First-principles data

1. monoclinic NaLi3C2O6 in C2/m, no. 12: GGA-PBE effective mass of electrons 0.77 m_e
2. Ba2ZrPbO6 in Fm-3m: TASK effective mass of electrons 0.36 m_e
3. InGaAl2O6 in Cm: GGA-PBEsol effective mass of electrons 0.29 m_e
4. triclinic SiGe3N4O2 in P1, no. 1: GGA-PBEsol effective mass of electrons 0.38 m_e
5. monoclinic MnP2SnS6 in C2, no. 5: r2SCAN+rVV10 (remark: doubtful) effective mass of electrons 0.91 m_e
6. monoclinic ScAl5In2N8 in P2/m, no. 10: LDA effective mass of electrons 0.47 m_e
7. In3Al2P3As2 in R3m: GGA-PBE effective mass of electrons 0.06 m_e
8. WMoSe3Te in Pmn21, sheet, 2 layers: optB88-vdW effective mass of electrons 0.54 m_e
9. monoclinic SnGe2Si3N8 in Pm, no. 6: GGA-PBEsol effective mass of electrons 0.35 m_e
10. monoclinic Cd3HgSeS3 in Pm, no. 6: GGA-PBE effective mass of electrons 0.07 m_e
11. Ga2AlInO6 in Cm: mBJ effective mass of electrons 0.36 m_e
12. rhombohedral ScGeBiTe4 in R3m, no. 160, nanosheet, layer number N = 1: r²SCAN effective mass of electrons 0.52 m_e